formula & space group & case & functional & remark & result & experiment \\
\hline
L12 Fe$_3$Pd & - & - & r²SCAN & - & net magnetic moment μ 2.30 μB/atom & - \\
B-Ta$_2$O$_5$ & - & Bi substituting for Ta, 1 out of 8 & GGA-PBEsol & - & calculated maximum gap around the Fermi energy 1.604 eV; calculated energy of the lowest unoccupied state relative to the highest occupied state 1.604 eV & undoped Ta2O5 (phase not stated): band gap 3.9 eV \\
MgAg$_6$Al & P4/mmm, no. 123 & neutral antisite Ag on the Al sublattice, periodic cell with 32 atoms & HSEsol & - & density of electronic states g(E) within roughly 0.4 eV on either side of the Fermi level 0.245 states/eV per atom & - \\
Mn$_2$Rh$_6$B & Fm$\bar{3}$m, no. 225 & neutral native B interstitial, 36-atom cell, chemical potentials of the pure elements & r²SCAN & - & formation energy E$_f$ -0.33 eV & - \\
ZnCd$_5$Se$_3$S$_3$ & Pm, no. 6 & - & GGA-PBEsol & - & bulk modulus 59 GPa & - \\
CaPtGe & P2$_1$3, no. 198 & (001) facet, 9.6 Å slab & r²SCAN & - & mean nearest-neighbour distance 2.584 Å; distance between the top and bottom atomic planes of the slab 8.898 Å; minimum distance between any two atoms 2.366 Å & - \\
CaAuAl & P4/nmm & (100) surface, 6.4 Å film & MS-B86bl & - & density of electronic states g(E) within roughly 0.2 eV on either side of the Fermi level 0.681 states/eV per atom & - \\
MnIr4Ga3 & I4/mmm & Fe substituting for Mn, 1 in 4 & GGA-PBEsol & - & ΔE$_{sub}$ 0.51 eV & - \\
Pt4NiCu4 & I4/mmm & (001) surface, 7.3 Å film & DFT-LDA & - & work function 5.23 eV & - \\
ordered Sn$_{0.5}$Ge$_{0.5}$Se & - & neutral missing Ge atom (site 1 of 2) in a sheet, periodic cell with 32 atoms & GGA-PBEsol & doubtful & work function 4.70 eV & - \\
Sr$_2$Pt$_4$CuAl$_3$ & P$\bar{4}$m2, no. 115 & Ga substituting for Al (4-fold site), 1 out of 12 & HSE & - & ΔE$_{sub}$ 0.19 eV & - \\
Al2Se3 & - & (110) film, about 7 Å thick & mBEEF & - & E$_{vac}$ − E$_{CBM}$ 3.56 eV & - \\
BaNi2Si & R-3m & (10-10) surface, 11.6 Å film & r2SCAN+rVV10 & - & calculated E$_g$ 0.00 eV & - \\
Cu$_2$CdSiS$_2$Te$_2$ & C2, no. 5 & Cl substituting for Te, 1 out of 8 & BEEF-vdW & doubtful: it includes the strain energy of another functional's geometry & ΔE$_{sub}$ 0.00 eV & - \\
LiLa2FeO6 & R-3 & neutral Li interstitial, 40-atom cell & r2SCANh & not the ground state; doubtful & calculated maximum gap around the Fermi energy 1.164 eV & - \\
Mg2ZnBN3 & P63/mmc & neutral B vacancy, 42-atom cell & GGA-PBEsol & - & cell spin magnetic moment 1 μ_B; highest spin magnetic moment among all atomic sites 0.242 μ_B & - \\